Simulation summary

We ran r²SCAN on an O atom (bonded to 3 In; 3.25 Å from the defect) at an O vacancy holding two H (charge 0; as two H on metals; the missing O was bonded to 3 In and 1 Ga; nearest metals In at 2.1 Å, Ga at 2.2 Å, In at 2.4 Å, In at 2.4 Å and Ga at 3.7 Å) in a-In–Ga–Zn–O with cation ratio In:Ga:Zn = 3:2:1 (remark: not checked against measurements; a learned potential made the glass; with the core hole its sign may differ) and found that its initial-state O 1s binding-energy shift (relative to its element's mean in the defect-free film) is -1.19 eV and its initial-state O 1s binding-energy shift (relative to the same atom without the defect) is -0.03 eV.
We ran r²SCAN on an O atom (bonded to 3 In; to 4 In without the defect; 2.59 Å from the defect) at an O vacancy (charge +2; the missing O was bonded to 2 In and 1 Zn; nearest metals Zn at 2.1 Å, In at 2.5 Å, In at 2.5 Å, Zn at 2.6 Å and In at 3.4 Å) in amorphous In-Zn oxide (In:Zn = 5:1) (remark: not checked against measurements; a learned potential made the glass; without the cell's charged background, about 0.2 eV higher per unit of positive charge; with the core hole its sign may differ) and found that its initial-state O 1s binding-energy shift (relative to its element's mean in the defect-free film) is -0.08 eV and its initial-state O 1s binding-energy shift (relative to the same atom without the defect) is -0.05 eV.
When an O atom (bonded to 1 In and 3 Zn; 2.96 Å from the defect) at an O vacancy holding one H (charge -1; as H on metal; the missing O was bonded to 2 In and 2 Zn; nearest metals Zn at 1.8 Å, Zn at 2.0 Å, In at 2.3 Å, In at 2.7 Å and Zn at 3.4 Å) in amorphous indium zinc oxide with an atomic In:Zn ratio of 1:5 is calculated with r²SCAN (remark: not checked against measurements; a learned potential made the glass; it may ionize in a larger cell; metals trap two of the electrons, and in HSE06 such forms are almost never as stable as charge +1; without the cell's charged background, about 0.2 eV higher per unit of positive charge; with the core hole its sign may differ), the initial-state O 1s binding-energy shift (relative to its element's mean in the defect-free film) is 0.59 eV and the initial-state O 1s binding-energy shift (relative to the same atom without the defect) is 0.02 eV.
We ran r²SCAN on an O atom (bonded to 3 Ga; 3.71 Å from the defect) at interstitial H (charge -1; as a hydroxyl; nearest metals Ga at 2.4 Å, Ga at 2.4 Å, Ga at 2.6 Å, Ga at 2.6 Å and Ga at 2.6 Å) in Ga2O3 with an amorphous structure (remark: not checked against measurements; a learned potential made the glass; metals trap two of the electrons; includes a lasting rearrangement of the glass; without the cell's charged background, about 0.2 eV higher per unit of positive charge; with the core hole its sign may differ) and found that its initial-state O 1s binding-energy shift (relative to its element's mean in the defect-free film) is 0.30 eV and its initial-state O 1s binding-energy shift (relative to the same atom without the defect) is 0.03 eV.
We ran r²SCAN on an O atom (bonded to 1 In and 2 Ga; 3.16 Å from the defect) at interstitial H (charge -1; as H on metal; nearest metals In at 1.9 Å, Ga at 1.9 Å, Zn at 2.0 Å, Ga at 3.1 Å and Ga at 3.3 Å) in a-In–Ga–Zn–O with cation ratio In:Ga:Zn = 1:3:2 (remark: not checked against measurements; a learned potential made the glass; usually not the lowest form at this charge; without the cell's charged background, about 0.2 eV higher per unit of positive charge; with the core hole its sign may differ) and found that its initial-state O 1s binding-energy shift (relative to its element's mean in the defect-free film) is 0.62 eV and its initial-state O 1s binding-energy shift (relative to the same atom without the defect) is -0.08 eV.
When an O atom (bonded to 1 Ga and 3 Zn; 2.52 Å from the defect) at an O vacancy holding one H (charge +1; as H on metal; the missing O was bonded to 2 Ga and 2 Zn; nearest metals Ga at 1.8 Å, Ga at 2.1 Å, Zn at 2.4 Å, Zn at 2.4 Å and Zn at 3.5 Å) in amorphous gallium zinc oxide with an atomic Ga:Zn ratio of 1:1 is calculated with r²SCAN (remark: not checked against measurements; a learned potential made the glass; without the cell's charged background, about 0.2 eV higher per unit of positive charge; with the core hole its sign may differ), the initial-state O 1s binding-energy shift (relative to its element's mean in the defect-free film) is 0.42 eV and the initial-state O 1s binding-energy shift (relative to the same atom without the defect) is 0.29 eV.
When an O atom (bonded to 2 Ga and 1 Zn; 3.14 Å from the defect) at interstitial H (charge +1; as a hydroxyl; nearest metals Ga at 2.5 Å, Ga at 2.6 Å, Ga at 2.6 Å, Ga at 2.7 Å and Ga at 3.3 Å) in amorphous gallium zinc oxide with an atomic Ga:Zn ratio of 5:1 is calculated with r²SCAN (remark: not checked against measurements; a learned potential made the glass; includes a lasting rearrangement of the glass; without the cell's charged background, about 0.2 eV higher per unit of positive charge; with the core hole its sign may differ), the initial-state O 1s binding-energy shift (relative to its element's mean in the defect-free film) is -0.85 eV and the initial-state O 1s binding-energy shift (relative to the same atom without the defect) is -0.77 eV.
We ran r²SCAN on an O atom (bonded to 2 In and 1 Ga; 3.00 Å from the defect) at an O vacancy holding two H (charge +2; as one H on metal and a hydroxyl; the missing O was bonded to 1 In and 2 Ga; nearest metals Ga at 2.0 Å, Ga at 2.1 Å, In at 2.4 Å, In at 3.0 Å and Ga at 3.7 Å) in amorphous indium gallium oxide with an atomic In:Ga ratio of 2:1 (remark: not checked against measurements; a learned potential made the glass; without the cell's charged background, about 0.2 eV higher per unit of positive charge; with the core hole its sign may differ) and found that its initial-state O 1s binding-energy shift (relative to its element's mean in the defect-free film) is 0.13 eV and its initial-state O 1s binding-energy shift (relative to the same atom without the defect) is 0.12 eV.
When an O atom (bonded to 3 In and 1 Ga; 3.32 Å from the defect) at an O vacancy holding one H (charge -1; as H on metal; the missing O was bonded to 3 In and 1 Zn; nearest metals In at 1.7 Å, Zn at 1.7 Å, In at 2.1 Å, In at 2.5 Å and Ga at 3.6 Å) in InGaZnO4 with an amorphous structure is calculated with r²SCAN (remark: not checked against measurements; a learned potential made the glass; it may ionize in a larger cell; metals trap two of the electrons, and in HSE06 such forms are almost never as stable as charge +1; without the cell's charged background, about 0.2 eV higher per unit of positive charge; with the core hole its sign may differ), the initial-state O 1s binding-energy shift (relative to its element's mean in the defect-free film) is 0.14 eV and the initial-state O 1s binding-energy shift (relative to the same atom without the defect) is -0.12 eV.
When an O atom (bonded to 2 In and 1 Ga; 3.44 Å from the defect) at interstitial H (charge +1; as a hydroxyl; nearest metals Zn at 2.4 Å, In at 2.6 Å, In at 2.7 Å, In at 2.8 Å and In at 3.4 Å) in a-In–Ga–Zn–O with cation ratio In:Ga:Zn = 3:1:1 is calculated with r²SCAN (remark: not checked against measurements; a learned potential made the glass; without the cell's charged background, about 0.2 eV higher per unit of positive charge; with the core hole its sign may differ), the initial-state O 1s binding-energy shift (relative to its element's mean in the defect-free film) is -0.18 eV and the initial-state O 1s binding-energy shift (relative to the same atom without the defect) is 0.00 eV.
We ran r²SCAN on an O atom (bonded to 2 Ga and 1 Zn; to 1 In, 2 Ga and 1 Zn without the defect; 3.51 Å from the defect) at interstitial H (charge -1; as a hydroxyl; nearest metals Ga at 2.5 Å, Zn at 2.5 Å, Ga at 2.5 Å, Ga at 2.5 Å and Ga at 2.7 Å) in a-In–Ga–Zn–O with cation ratio In:Ga:Zn = 1:4:1 (remark: not checked against measurements; a learned potential made the glass; metals trap two of the electrons, and in HSE06 such forms are almost never as stable as charge +1; includes a lasting rearrangement of the glass; without the cell's charged background, about 0.2 eV higher per unit of positive charge; with the core hole its sign may differ) and found that its initial-state O 1s binding-energy shift (relative to its element's mean in the defect-free film) is -0.52 eV and its initial-state O 1s binding-energy shift (relative to the same atom without the defect) is -0.74 eV.
We ran r²SCAN on an O atom (bonded to 1 In, 1 Ga and 1 Zn; 2.95 Å from the defect) at interstitial H (charge +1; as a hydroxyl; nearest metals Ga at 2.4 Å, Ga at 2.5 Å, Zn at 2.9 Å, In at 3.1 Å and Ga at 3.2 Å) in a-In–Ga–Zn–O with cation ratio In:Ga:Zn = 1:2:1 (remark: not checked against measurements; a learned potential made the glass; without the cell's charged background, about 0.2 eV higher per unit of positive charge; with the core hole its sign may differ) and found that its initial-state O 1s binding-energy shift (relative to its element's mean in the defect-free film) is 0.20 eV and its initial-state O 1s binding-energy shift (relative to the same atom without the defect) is 0.19 eV.
When an O atom (bonded to 4 In; 3.68 Å from the defect) at an O vacancy (charge +2; the missing O was bonded to 4 In; nearest metals In at 2.1 Å, In at 2.4 Å, In at 2.4 Å, In at 2.7 Å and In at 3.6 Å) in a-In–Ga–Zn–O with cation ratio In:Ga:Zn = 10:1:1 is calculated with r²SCAN (remark: not checked against measurements; a learned potential made the glass; without the cell's charged background, about 0.2 eV higher per unit of positive charge; with the core hole its sign may differ), the initial-state O 1s binding-energy shift (relative to its element's mean in the defect-free film) is 0.10 eV and the initial-state O 1s binding-energy shift (relative to the same atom without the defect) is 0.00 eV.
When an O atom (bonded to 1 In and 3 Zn; 3.88 Å from the defect) at an O vacancy (charge +2; the missing O was bonded to 3 In and 1 Zn; nearest metals In at 2.2 Å, Zn at 2.2 Å, In at 2.5 Å, In at 2.5 Å and Zn at 3.2 Å) in amorphous indium zinc oxide with an atomic In:Zn ratio of 1:2 is calculated with r²SCAN (remark: not checked against measurements; a learned potential made the glass; includes a lasting rearrangement of the glass; without the cell's charged background, about 0.2 eV higher per unit of positive charge; with the core hole its sign may differ), the initial-state O 1s binding-energy shift (relative to its element's mean in the defect-free film) is 0.31 eV and the initial-state O 1s binding-energy shift (relative to the same atom without the defect) is 0.05 eV.
When an O atom (bonded to 2 In and 2 Zn; 3.45 Å from the defect) at an O vacancy (charge +2; the missing O was bonded to 1 In and 3 Zn; nearest metals Zn at 1.9 Å, Zn at 2.3 Å, Zn at 2.4 Å, In at 2.5 Å and In at 3.3 Å) in amorphous indium zinc oxide with an atomic In:Zn ratio of 2:1 is calculated with r²SCAN (remark: not checked against measurements; a learned potential made the glass; without the cell's charged background, about 0.2 eV higher per unit of positive charge; with the core hole its sign may differ), the initial-state O 1s binding-energy shift (relative to its element's mean in the defect-free film) is -0.24 eV and the initial-state O 1s binding-energy shift (relative to the same atom without the defect) is -0.08 eV.
We ran r²SCAN on an O atom (bonded to 3 In and 1 Zn; 2.77 Å from the defect) at interstitial H (charge -1; as H on metal; nearest metals Zn at 1.7 Å, Ga at 2.0 Å, Zn at 2.0 Å, Ga at 3.1 Å and Zn at 3.2 Å) in a-In–Ga–Zn–O with cation ratio In:Ga:Zn = 2:1:2 (remark: not checked against measurements; a learned potential made the glass; usually not the lowest form at this charge; without the cell's charged background, about 0.2 eV higher per unit of positive charge; with the core hole its sign may differ) and found that its initial-state O 1s binding-energy shift (relative to its element's mean in the defect-free film) is 0.18 eV and its initial-state O 1s binding-energy shift (relative to the same atom without the defect) is 0.03 eV.